DFT-PBEsol gives Ru at the Σ5 (210)[001] symmetric tilt grain boundary in fcc Ir (1.21 solute atoms per nm²) (remark: the same calculation in r2SCAN missed its lab check; the solute's site lies off the boundary plane) a segregation energy at the most favorable segregation site, referenced to the lowest-energy bulk Ir site (negative means segregation is favorable) of -0.01 eV.